Calculated properties

Crystal, Space group, Functional, Au–neighbour distance averaged over the 2 closest atoms [Å], Ag–neighbour distance averaged over the 2 closest atoms [Å]
In2Ag5AuO4, Pm, DFT (PBE), 2.028, 2.105